Calculated properties

r2SCAN on HSE06 geometries predicts that the Ca-Hf pair (Ca_Y–Hf_Y) in bixbyite yttria (charge -1, spin 1/2, on the Y site with 6 O at a mean 2.28 Å and the Y site with 6 O at a mean 2.28 Å, about C1 symmetry, nucleus: Y with 6 O at 2.27 to 2.35 Å, with the most spin) (remark: hardly checked against measurements for such a metal; the orbital term is left out, and may be large; the isotropic part lacks core polarization) has a ⁸⁹Y isotropic hyperfine coupling constant of -42.9 MHz and a ⁸⁹Y dipolar hyperfine coupling constant T (A∥ = A_iso + 2T) of -2.01 MHz.